Task: estimate the PBEsol+D3(BJ) result for ordered MgSe0.75Te0.25 in Cm.
Answer: computed band gap 1.9 eV

Q: What does PBEsol give for 3C-GeC ((001) plane strained biaxially by +3%) (remark: without LO-TO splitting)?
A: The highest zone-center phonon is 632 cm-1.

Q: What does PET-OMat-S (machine-learned potential) give for Ta2WMoP4 in P3m1?
A: The shear modulus (Hill average) is 132.9 GPa, the Young's modulus (Hill average) is 328.5 GPa, the elastic constant C11 is 312.9 GPa, the elastic constant C12 is 119.0 GPa, the elastic constant C13 is 143.1 GPa and the elastic constant C33 is 472.4 GPa.

Q: What does PBEsol give for Cu6FeGeS8 in F-43m ((001) plane strained biaxially by -0.8%)?
A: The density of states within about 0.4 eV of the Fermi level is 0.509 states/eV per atom, the spin polarisation near the Fermi level is 7.04 %, the largest spin moment on one atom is 2.470 μB, the energy relative to the unstrained cell is 0.601 meV/atom and the mean in-plane stress, positive in tension is -0.625 GPa.